## cubic GaAs, substitutional oxygen on the arsenic site next to substitutional beryllium on the gallium site, charge -1, spin 1/2, about Cs symmetry, nucleus: As with 4 Ga at 2.46 Å, 6.21 Å from the atom with the most spin, mean of 2 alike
r²SCAN on HSE06 geometries results
remark: this charge is never the stable one; rough, as it's sensitive to the k-mesh; the sign means little, as η is near 1
C_Q(⁷⁵As): -6.07 MHz